Computed values

According to HSE06 ΔSCF on r²SCAN geometries, the metal atom (of those within 4 Å) whose 1s level changes most at interstitial H (charge +1) in a-InGaZnO$_{4}$ obtained at a quenching rate of 270 K ps⁻¹ (remark: not checked against measurements; a learned potential made the glass; most sites include a lasting rearrangement of the glass) has an In 3d binding energy shift scatter (1σ, 9 sites where the selected atom is In) of 0.27 eV.
At the HSE06 ΔSCF on r²SCAN geometries level, the nearest metal to an H on metal at an O vacancy holding one H (charge +1) in amorphous oxide of In and Ga in the atomic ratio 1:1 (remark: not checked against measurements; a learned potential made the glass; some sites aren't minima in HSE06; some sites include a lasting rearrangement of the glass) shows an In 3d binding energy shift scatter (1σ, 7 sites where the selected atom is In) of 0.25 eV.
According to HSE06 ΔSCF on r²SCAN geometries, the nearest metal to an H on metal at an O vacancy holding two H (charge +2) in amorphous In$_{2}$O$_{3}$ (remark: not checked against measurements; a learned potential made the glass) has an In 3d binding energy shift scatter (1σ, 7 sites where the selected atom is In) of 0.20 eV.
According to HSE06 ΔSCF on r²SCAN geometries, a metal with a share of the trapped electrons at interstitial H (charge -1; with two electrons trapped on metals) in amorphous In-Zn oxide (In:Zn = 1:2) (remark: not checked against measurements; a learned potential made the glass; most sites may ionize in a larger cell; most sites include a lasting rearrangement of the glass; most sites are probably less stable than at charge +1) has an In 3d binding energy shift scatter (1σ, 32 sites where the selected atom is In) of 0.29 eV and a Zn 2p binding energy shift scatter (1σ, 16 sites where the selected atom is Zn) of 0.38 eV.
According to r²SCAN ΔSCF, the nearest metal to an H on metal at interstitial H (charge -1) in amorphous 10:1:1 indium-gallium-zinc oxide (remark: not checked against measurements; a learned potential made the glass; some sites aren't minima in HSE06; some sites include a lasting rearrangement of the glass; most sites probably have a lower form) has an In 3d binding energy shift scatter (1σ, 24 sites where the selected atom is In) of 0.24 eV.
According to r²SCAN ΔSCF, the nearest metal to an H on metal at interstitial H (charge -1) in amorphous oxide of In and Ga in the atomic ratio 3:1 (remark: not checked against measurements; a learned potential made the glass; some sites may ionize in a larger cell; some sites aren't minima in HSE06; some sites include a lasting rearrangement of the glass; most sites probably have a lower form) has an In 3d binding energy shift scatter (1σ, 26 sites where the selected atom is In) of 0.25 eV.